revTPSS run on titanium niobium nitride TiNb2N3 (Cm) finished: average DOS within approximately ±0.2 eV of the Fermi level = 0.536 states/eV per atom
HSE06 run on BaPdLi2 intermetallic (R-3m) finished: average DOS within approximately ±0.2 eV of the Fermi level = 0.571 states/eV per atom, average Fermi velocity = 3.476 10⁵ m/s
GAM run on SrCuZnGa2 intermetallic (I-4m2) finished: average DOS within approximately ±0.2 eV of the Fermi level = 0.492 states/eV per atom
LDA run on hafnium gallium arsenide Hf2GaAs3 (P-4m2) finished: average DOS within approximately ±0.2 eV of the Fermi level = 0.338 states/eV per atom